Task: estimate the BEEF-vdW result for the (110) surface of AgAuPdSn (space group F-43m) (4.6 Å film) (remark: doubtful).
Answer: mean density of states in a window of roughly ±0.2 eV centred on E_F 0.454 states/eV per atom

Q: What does DFT (PBEsol) give for tetragonal AlIn2Sc5 (100) (space group I4/mmm, #139) (8.9 Å film)?
A: The mean density of states in a window of roughly ±0.2 eV centred on E_F is 1.558 states/eV per atom.

Q: What does r2SCAN+rVV10 give for tetragonal AlInZr2 (110) (space group P4/mmm, #123) (6.5 Å film)?
A: The mean density of states in a window of roughly ±0.2 eV centred on E_F is 0.878 states/eV per atom.

Q: What does HSEsol+SOC give for cubic InAgLaSr (110) (space group F-43m, #216) (8.2 Å film) (remark: doubtful)?
A: The mean density of states in a window of roughly ±0.2 eV centred on E_F is 0.626 states/eV per atom.